When the point defect Moᵢ in alpha-alumina (charge +1, spin 1/2, about Ci symmetry, nucleus: Al with 6 O at 1.83 to 2.00 Å, 2.85 Å from the atom with the most spin, mean of 2 alike) is calculated with hybrid DFT (HSE06) (remark: the sign means little, as η is near 1), the ²⁷Al quadrupolar coupling constant is -2.36 MHz and the EFG asymmetry parameter η is 0.92.
We ran r2SCAN+rVV10 on Mn3 cluster on freestanding monolayer MoS₂ with one in 16 top S atoms missing (adsorbed without reacting with the surface) (remark: this method missed its lab check; rests on an intact structure that is metastable against reacting with the surface; the flat form isn't level) and found that its heaped or upright minus flat-lying energy difference is 0.43 eV.